According to r2SCAN, Ir3BaGe2 (P6/mmm, hexagonal) has a shear modulus μ of 86.2 GPa, a Young's modulus (Y) of 220 GPa, a Poisson ratio (ν) of 0.28, a D_calc of 12.9 g/cm³, a bulk modulus under hydrostatic loading of 162 GPa and a universal anisotropy of 0.08. According to r2SCAN, AlCuPtBa (R3m, rhombohedral) has an electric field gradient Vzz at Ba of -19.0 ×10²¹ V/m², a barium electric field gradient (EFG) asymmetry parameter of 0.00, an absolute value of eQV_zz/h at the barium nucleus of 108 MHz, a position of the highest-frequency peak in the barium NQR spectrum of 54.2 MHz, an electric field gradient Vzz at Cu of 6.59 ×10²¹ V/m² and a copper electric field gradient (EFG) asymmetry parameter of 0.00. At the r2SCAN+rVV10 level, In2GaCl3 (P-1) shows an energy above the ground-state hull of 76 meV per atom, a cohesive energy Ec of 2.97 eV atom⁻¹ and a D_calc of 4.18 g/cm³. At the r2SCAN level, CuPtPdHf (I-4m2, tetragonal) shows an absolute value of eQV_zz/h at the palladium nucleus of 73.1 MHz, a position of the highest-frequency peak in the palladium NQR spectrum of 21.9 MHz, an electric field gradient Vzz at Cu of -4.54 ×10²¹ V/m², a copper electric field gradient (EFG) asymmetry parameter of 0.00, an absolute value of eQV_zz/h at the copper nucleus of 24.2 MHz and a position of the highest-frequency peak in the copper NQR spectrum of 12.1 MHz. According to r2SCAN+rVV10, Pu2HBr3 (C2/m, monoclinic) has a formation energy per atom of -1.5 eV atom⁻¹. At the r2SCAN+U level, Sr2CoPdO5 (Cmc21) shows an effective mass of electrons along the crystallographic a axis of 0.67 m₀, an electron effective mass me* along the c direction of 1.1 m₀ and an electron effective mass along b of 42 m₀. At the r2SCAN level, Al2CuFe (Fm-3m, cubic) (remark: metallic, and in good metals electrons carry most of the heat) shows a bulk/shear modulus ratio of 1.65, a longitudinal sound velocity of 6.60 km/s, a transverse sound velocity of 3.82 km/s, a mean sound speed of 4.24 km/s, a Debye temperature θD of 543 K and a κL,min of 1.5 W/m-K. At the HSE06 level, AuAg2FrS2 (C2/m, monoclinic) shows a calculated min. direct gap of 3.04 eV, a calculated band gap with SOC of 2.49 eV and a calculated SOC-corrected minimum direct gap of 2.92 eV. At the r2SCAN+rVV10 level, La2NiBi4 (P-4m2) shows an absolute value of eQV_zz/h at the nickel nucleus of 2.86 MHz and a position of the highest-frequency peak in the nickel NQR spectrum of 1.43 MHz. At the r2SCAN level, Ce3Ba4O10 (I4/mmm, tetragonal) shows a formation energy per atom of -3.3 eV atom⁻¹. At the r2SCAN level, SrTiAs2O8 (C2/m, monoclinic) shows an average Bader volume per Sr atom of 17.9 Å³, an average Bader volume per Ti atom of 6.8 Å³, an average Bader volume per As atom of 7.8 Å³ and an average Bader volume per O atom of 15.6 Å³. According to HSE06, KMn(HSO4)(SO4)·2H2O (P1, triclinic) has a calculated min. direct gap of 5.82 eV. According to r2SCAN, CuNi2Sc4 (R-3m, rhombohedral) has an absolute value of eQV_zz/h at the copper nucleus of 1.04 MHz and a position of the highest-frequency peak in the copper NQR spectrum of 0.522 MHz. According to r2SCAN+rVV10, GaCrTe3 (P21/m) has a maximum spin moment within an atomic sphere of 3.18 μ_B. At the r2SCAN level, FeCo6Ge3 (P21/m) shows an average Bader charge of Fe of 0.39 e, an average Bader charge of Co of -0.07 e and an average Bader charge of Ge of 0.02 e. At the r2SCAN level, La4CoCd (F-43m) shows a plasma frequency ωp of 1.37 eV, a √⟨v_F²⟩ of 1.64 ×10⁵ m/s and a resistivity–mean free path product (ρλ) of 45.6 ×10⁻¹⁶ Ω m².